Calculated properties

## α-cristobalite SiO2(101) with 4.9 single silanols per nm², band of the twist of CH2 bonded to two C (mixed with the rock of CH2 bonded to C and N; the lower in wavenumber of 2 such; one mode per cell) at the reacting site after the step O-H* + SiMe3(NC4H8) → O-SiMe2(NC4H8)* + CH4, 1.6 nm² cell
rev-vdW-DF2 results
remark: such values missed their lab check in r2SCAN+rVV10; the product may have lower forms
harmonic normal-mode frequency: 1181 cm-1

## 4H-carborundum (P63mc), (B_Si–O_C) defect complex, 4H polytype, charge 0, Cs symmetry, local vibrational mode: the only one, mostly of atoms other than the defect's B and O, in a phonon gap
HSE06 at r2SCAN's lattice results
remark: its lab check passed, but had no case like this
mode frequency (harmonic): 719 cm-1

## clean Cu(111) surface, band of the C-H stretch of CH bonded to two C (one mode per cell) at the reacting site after the step RuCp2 → Ru(C5H5)* + C5H5*, computational cell 0.9 nm² in area
r2SCAN+rVV10 results
remark: such values missed their lab check in r2SCAN+rVV10; the product may have lower forms
harmonic normal-mode frequency: 3130 cm-1
anharmonicity-corrected wavenumber (Morse model): 2997 cm-1
harmonic wavenumber with deuterium substituted for hydrogen: 2313 cm-1

## clean Ru(0001) surface, band of the symmetric C-H stretch of CH3 bonded to Al (one mode per cell) at the reacting site after the step AlMe2(OiPr) → AlMe(OiPr)* + Me*, computational cell 1.0 nm² in area
rev-vdW-DF2 results
remark: such values missed their lab check in r2SCAN+rVV10; the product may have lower forms
harmonic normal-mode frequency: 2920 cm-1

## cubic yttrium sesquioxide, (H_i–H_i) defect complex, charge 0, C1 symmetry, local vibrational mode: the 6th highest of 6, a bend or wag of H across its bond to O
r2SCAN meta-GGA results
remark: the structure may be metastable in r2SCAN
mode frequency (harmonic): 772 cm-1
harmonic frequency ω with an O atom 0.98 Å away from the defect's H labeled as ¹⁸O instead of ¹⁶O: 771 cm-1

## wurtzite GaN (P63mc), F on N's site next to P on N's site, charge +2, Cs symmetry, local vibrational mode: the highest of 4, in a phonon gap
r2SCAN meta-GGA results
remark: its lab check passed, but had no case like this
mode frequency (harmonic): 518 cm-1
harmonic frequency calculated in the 72-atom host supercell with one k-point: 514 cm-1
harmonic vibrational wavenumber after ¹⁴N → ¹⁵N isotopic substitution of one N atom near the defect: 514 cm-1

## (0001)-oriented β-Si3N4 with 6.0 NH2 and 6.0 NH surface species per nm², band of the rock of NH2 bonded to Si (3 modes per cell) at the reacting site before the step N-H* + RuCp2 → N-Ru(C5H5)* + CpH, computational cell 1.5 nm² in area
DFT (PBEsol) results
remark: such values missed their lab check in r2SCAN+rVV10
mean harmonic wavenumber weighted by IR intensity: 869 cm-1

## hydroxylated m-HfO2(001) with 7.6 bridging OH/nm², band of the antisymmetric Hf-O stretch of OH bonded to two Hf (mixed with the symmetric Hf-O stretch of OH bonded to two Hf; bend of OH bonded to two Hf; 4 modes per cell), computational cell 1.1 nm² in area
rev-vdW-DF2 results
remark: such values missed their lab check in r2SCAN+rVV10; less sure, as it couples to atoms that were held
mean harmonic wavenumber weighted by IR intensity: 509 cm-1

## clean Ir(111) surface, band of the antisymmetric C-H stretch of CH3 bonded to Ir (2 modes per cell) at the reacting site after the step SiMe3* → SiMe2* + Me* (earlier: SiMe3(NMe2) dissociates at its bond to NMe2), computational cell 1.0 nm² in area
DFT (PBEsol) results
remark: such values missed their lab check in r2SCAN+rVV10; the product may have lower forms
mean harmonic wavenumber weighted by IR intensity: 3027 cm-1

## clean Mo(110) surface, band of the C-H stretch of CH2 bonded to C and two Mo (the lower in wavenumber of 2 such; one mode per cell) at the reacting site after the step Et* → CH2=CH2* + H* (earlier: Et is adsorbed alone), computational cell 1.1 nm² in area
DFT (PBEsol) results
remark: such values missed their lab check in r2SCAN+rVV10; the product may have lower forms
harmonic normal-mode frequency: 2540 cm-1

## uncovered amorphous InGaZnO4, band of the rock of CH3 bonded to Ga (2 modes per cell) at the reacting site after the step AlMe2* → AlMe* + Me* (earlier: AlMe3 monomer dissociates at its bond to Me), computational cell 1.2 nm² in area
r2SCAN+rVV10 results
remark: such values missed their lab check in r2SCAN+rVV10; one small patch, and a learned potential made the glass; the product may have lower forms
mean harmonic wavenumber weighted by IR intensity: 769 cm-1
harmonic wavenumber with deuterium substituted for hydrogen: 587 cm-1

## aluminium arsenide (AlAs), (H_i–H_i) defect complex, charge 0, nearly D2d symmetry, local vibrational mode: the highest of 3, mainly a stretch of H-H
PBEsol at r2SCAN's lattice results
harmonic frequency calculated in the 64-atom host supercell with one k-point: 3631 cm-1

## ZnTe (F-43m), P on Te's site next to a vacancy of Te, charge +1, Cs symmetry, local vibrational mode: the highest of 4, mainly a stretch of Zn-P
RPBE at r2SCAN's lattice results
harmonic frequency calculated in the 64-atom host supercell with one k-point: 378 cm-1

## chlorine-terminated silicon (100)-(2×1) with one chlorine atom at each end of every dimer, band of the Si-Cl stretch of Cl bonded to Si (the higher in wavenumber of 2 such; one mode per cell), computational cell 1.2 nm² in area
DFT (PBEsol) results
harmonic normal-mode frequency: 578 cm-1

## bare Rh(111), band of the antisymmetric Rh-O stretch of O bonded to three Rh (4 modes per cell) at the reacting site after the step O2 → O* + O* (O2 dissociates at its O-O bond), 1.0 nm² cell
DFT (PBEsol) results
remark: such values missed their lab check in r2SCAN+rVV10; the product may have lower forms
mean harmonic wavenumber weighted by IR intensity: 386 cm-1

## 2H-moly disulfide, (Cl_S–O_S) defect complex, 2H polytype, at the measured lattice, charge +1, C3v symmetry, local vibrational mode: the highest of 3
HSE06 hybrid DFT results
mode frequency (harmonic): 542 cm-1